According to r2SCAN, Hf5In2 [C2/m] has a softest optical mode frequency at q = 0 (negative if unstable) of 57.79 cm⁻¹. According to Stillinger-Weber (force field), HgZn4S4Se [#44] has a softest optical mode frequency at q = 0 (negative if unstable) of 49.33 cm⁻¹. According to PET-OMat-S (machine-learned potential), V3W3Cr2 [#71] has a softest optical mode frequency at q = 0 (negative if unstable) of 124.5 cm⁻¹. At the PBEsol level, Mo3N2 [#167] shows a softest optical mode frequency at q = 0 (negative if unstable) of 142.2 cm⁻¹. At the PBEsol level, BaMg2Bi2 [#139] shows a softest optical mode frequency at q = 0 (negative if unstable) of 53.11 cm⁻¹. According to PBEsol, V4InGaC2 [P-6m2] has a softest optical mode frequency at q = 0 (negative if unstable) of 78.54 cm⁻¹. At the PBEsol level, Ti4RuAg [#123] shows a softest optical mode frequency at q = 0 (negative if unstable) of 91.32 cm⁻¹. According to SevenNet-l3i5 (machine-learned potential), Mg6IrPd2 [#164] has a softest optical mode frequency at q = 0 (negative if unstable) of 45.74 cm⁻¹.